Computed values

Q: What does r2SCAN meta-GGA give for BaV2Sb2 (space group Pnma)?
A: The maximum local magnetic moment is 2.61 μB, the magnetic polarization J is 0.49 T, the modulus of the electron spin polarization P(E_F) is 100 % and the energetic preference for ferromagnetism over the lowest-lying alternative ordering is 64 meV per magnetic atom.

Task: estimate the r2SCAN+U+rVV10 result for FeZrF7 (space group C2/m).
Answer: maximum local magnetic moment 4.10 μB, magnetic polarization J 0.00 T and energetic preference for ferromagnetism over the lowest-lying alternative ordering -48 meV per magnetic atom

Q: What does r2SCAN meta-GGA give for Ca₄Y₂Mn₃Al₉ (space group C2/m, No. 12)?
A: The maximum local magnetic moment is 4.01 μB, the magnetic polarization J is 0.00 T, the modulus of the electron spin polarization P(E_F) is 0.00 % and the energetic preference for ferromagnetism over the lowest-lying alternative ordering is -39 meV per magnetic atom.

Q: What does r2SCAN meta-GGA give for BaSr₇Ti₄Tc₄O₂₄ (space group Pmmm, No. 47)?
A: The maximum local magnetic moment is 1.43 μB, the magnetic polarization J is 0.00 T and the energetic preference for ferromagnetism over the lowest-lying alternative ordering is -401 meV per magnetic atom.

Task: estimate the r2SCAN meta-GGA result for Fe3IrCd (space group Pmma) (remark: the magnetic order is undecided).
Answer: maximum local magnetic moment 3.01 μB, magnetic polarization J 1.51 T, modulus of the electron spin polarization P(E_F) 45 % and energetic preference for ferromagnetism over the lowest-lying alternative ordering 1 meV per magnetic atom

Task: estimate the DFT (PBEsol) result for Zr₆Co₂C₅N (space group Pmmm, No. 47).
Answer: maximum local magnetic moment 0.96 μB, magnetic polarization J 0.00 T, modulus of the electron spin polarization P(E_F) 0.00 % and energetic preference for ferromagnetism over the lowest-lying alternative ordering -19 meV per magnetic atom

Q: What does r2SCAN+U give for YNiNbO₅ (space group C2/m, No. 12)?
A: The maximum local magnetic moment is 1.66 μB, the magnetic polarization J is 0.00 T and the energetic preference for ferromagnetism over the lowest-lying alternative ordering is -69.4 meV per magnetic atom.

Q: What does r2SCAN+rVV10 give for Ni2HfZrS6 (space group P3m1)?
A: The maximum local magnetic moment is 1.18 μB, the magnetic polarization J is 0.00 T and the modulus of the electron spin polarization P(E_F) is 1 %.